At the SG4 level, ordered Al<sub>2.5</sub>Ga<sub>0.5</sub>P<sub>0.5</sub>Sb<sub>1.5</sub>Bi [Cm] shows an E<sub>f</sub> of 0.00 eV per atom.

At the HSE06 level, Li<sub>2</sub>HgSiS<sub>2</sub>Se<sub>2</sub> [Fmm2] shows an E<sub>f</sub> of -0.89 eV per atom.

At the RPA@r2SCAN level, Ag<sub>2</sub>AlBO<sub>4</sub> [I-4] shows an E<sub>f</sub> of -1.89 eV per atom.

According to r2SCAN, Hf3Pd2Al3 [P-62m] has an E<sub>f</sub> of -0.56 eV per atom.